formula & theory & remark & ΔE_rxn (species adsorbed separately) [eV] \\
\hline
COOH(ads) → CO2(ads) + H(ads) on Al-terminated RuAl(100) & RPBE//rev-vdW-DF2 & not checked against measurements & -0.47 \\
SiHBr(ads) → SiBr(ads) + H(ads) on Si-terminated TaSi2(10-12) & RPBE//rev-vdW-DF2 & not checked against measurements; the surface itself rearranges & -0.23 \\